Simulation summary

## elementary step CNH2* + * → CNH* + H* on Ru(0001)
rev-vdW-DF2 results
breaking N-H bond distance at the TS: 1.50 Å
abs(ν_imag) at the TS, rigid slab: 1265 1/cm
q_Bader(ads) at the TS: -0.50 e
zero-point energy correction to the forward activation energy: -0.23 eV

## breakup of surface-bound CNH into an adsorbed CN fragment and one hydrogen adatom on the scandium/silicon-terminated (010) face of ScSi (c the shortest axis, b the longest)
rev-vdW-DF2 results
breaking N-H bond distance at the TS: 1.45 Å
abs(ν_imag) at the TS, rigid slab: 1039 1/cm
q_Bader(ads) at the TS: -1.15 e
zero-point energy correction to the forward activation energy: -0.17 eV

## the reaction NH3* → NH2* + H* on Mo(110) precovered with 1.7 (CH3)3CN per nm², 1.75 nm² cell
rev-vdW-DF2 results
breaking N-H bond distance at the TS: 1.33 Å
abs(ν_imag) at the TS, rigid slab: 1292 1/cm
q_Bader(ads) at the TS: -0.33 e
zero-point energy correction to the forward activation energy: -0.18 eV

## H atom transfer from adsorbed CNH to the Si-terminated (112) surface of tetragonal WSi2, leaving CN*
rev-vdW-DF2 results
breaking N-H bond distance at the TS: 1.26 Å
abs(ν_imag) at the TS, rigid slab: 1022 1/cm
q_Bader(ads) at the TS: -0.72 e
zero-point energy correction to the forward activation energy: -0.21 eV

## dissociation of adsorbed CH3NH2 into adsorbed CH3NH and H on the Ni/Si-terminated NiSi(111) surface
rev-vdW-DF2 results
breaking N-H bond distance at the TS: 1.52 Å
abs(ν_imag) at the TS, rigid slab: 1104 1/cm
q_Bader(ads) at the TS: -0.64 e
zero-point energy correction to the forward activation energy: -0.22 eV

## NH3* dissociation to NH2* + H* on F/Ir(111) with 13.6 F atoms/nm², simulation cell of 1.03 nm² in the surface plane
rev-vdW-DF2 results
breaking N-H bond distance at the TS: 1.68 Å
abs(ν_imag) at the TS, rigid slab: 1034 1/cm
q_Bader(ads) at the TS: 0.21 e
zero-point energy correction to the forward activation energy: -0.25 eV

## dissociation of adsorbed CH2NH into adsorbed CH2N and H on the N/Ti-terminated TiN(100) surface
rev-vdW-DF2 results
breaking N-H bond distance at the TS: 1.45 Å
abs(ν_imag) at the TS, rigid slab: 965 1/cm
q_Bader(ads) at the TS: -0.18 e
zero-point energy correction to the forward activation energy: -0.19 eV

## dissociation of adsorbed CH3NH2 into adsorbed CH3NH and H on the Al/Ni-terminated NiAl(110) surface
rev-vdW-DF2 results
breaking N-H bond distance at the TS: 1.69 Å
abs(ν_imag) at the TS, rigid slab: 533 1/cm
q_Bader(ads) at the TS: -0.63 e
zero-point energy correction to the forward activation energy: -0.25 eV

## elementary step CNH* + * → CN* + H* on Ni(111)
rev-vdW-DF2 results
breaking N-H bond distance at the TS: 1.38 Å
abs(ν_imag) at the TS, rigid slab: 1204 1/cm
q_Bader(ads) at the TS: -0.55 e
zero-point energy correction to the forward activation energy: -0.16 eV

## NH3* + F* -> NH2* + HF* step on the Al-terminated Al3Ti(110) slab
rev-vdW-DF2 results
breaking N-H bond distance at the TS: 1.80 Å
length of the forming H-F bond in the transition state: 0.98 Å
abs(ν_imag) at the TS, rigid slab: 178 1/cm
q_Bader(ads) at the TS: -0.89 e
zero-point energy correction to the forward activation energy: -0.08 eV

## the reaction Ta(NH)I* → TaNI* + H* on N-terminated ε-TaN(10-11)
rev-vdW-DF2 results
breaking N-H bond distance at the TS: 1.30 Å
abs(ν_imag) at the TS, rigid slab: 1263 1/cm
q_Bader(ads) at the TS: 0.06 e
zero-point energy correction to the forward activation energy: -0.15 eV

## surface decomposition of CHNH* to HCN* + H* on the Si termination of CoSi2(111)
rev-vdW-DF2 results
breaking N-H bond distance at the TS: 1.53 Å
abs(ν_imag) at the TS, rigid slab: 1325 1/cm
q_Bader(ads) at the TS: -1.64 e
zero-point energy correction to the forward activation energy: -0.19 eV

## dissociation of adsorbed CHNH2 into adsorbed CHNH and H on the Si/Ti-terminated Ti5Si3(0001) surface
rev-vdW-DF2 results
remark: the program warned about an electronic state
breaking N-H bond distance at the TS: 1.15 Å
abs(ν_imag) at the TS, rigid slab: 281 1/cm
q_Bader(ads) at the TS: -1.26 e
zero-point energy correction to the forward activation energy: -0.12 eV

## NH3* + F* -> NH2* + HF* on Al/Co-terminated CoAl (110)
rev-vdW-DF2 results
breaking N-H bond distance at the TS: 1.58 Å
length of the forming H-F bond in the transition state: 1.05 Å
abs(ν_imag) at the TS, rigid slab: 251 1/cm
q_Bader(ads) at the TS: -0.80 e
zero-point energy correction to the forward activation energy: -0.12 eV

## dissociation of adsorbed N2H4 to adsorbed NH2NH and H on Rh(111) with 1.9 preadsorbed acetylacetonate ligands per nm², 1.57 nm² cell, acac: acetylacetonate
rev-vdW-DF2 results
remark: the barrier may be too high, as the path starts above the reactants' lowest state
breaking N-H bond distance at the TS: 1.53 Å
abs(ν_imag) at the TS, rigid slab: 1048 1/cm
q_Bader(ads) at the TS: 0.03 e
zero-point energy correction to the forward activation energy: -0.29 eV

## NH2* dissociation to NH* + H* over the Ru/Si-terminated CsCl-type RuSi(110) slab
rev-vdW-DF2 results
breaking N-H bond distance at the TS: 1.40 Å
abs(ν_imag) at the TS, rigid slab: 1145 1/cm
q_Bader(ads) at the TS: -0.87 e
zero-point energy correction to the forward activation energy: -0.17 eV